* MoNa4N2SO (P1, No. 1): PBEsol ΔEf -0.9 eV per atom
* LaZnNiGe2 (I-4m2), (100) surface, 4.1 Å film: vdW-DF2 (remark: doubtful) electron work function 4.2 eV